Formula, Symmetry, Case, Functional, Calculated band gap Eg [eV]
Zr2InMg, #123, on the lattice of Zr2InAl, DFT-HSE06, 0.0
Ba3Ti2S7, #139, -, optB88-vdW, 0.0
Ni2In-type calcium hydride, -, started as P63/mmc, SCAN+rVV10, 1.1
Ga2Al2N3As, #156, at 5 GPa, MS2, 0.0
Sb4Te4I3Cl, #8, -, HSE06+D3(BJ), 1.1
CuAu-ordered GaAlN2, #115, at 6 GPa, TASK, 4.3
InAlSTe, #6, +0.5% biaxial strain in the (001) plane, DFT-HSE06, 1.4
Mg2La2Ag3AuIn2, #5, on the lattice of Mg2La2Ag3AuAl2, DFT-HSE06, 0.0